DFT results

[r2SCAN] σ-Ta2Al in P42/mnm, at 2.5 GPa: ΔV/V_0 = -1.302 %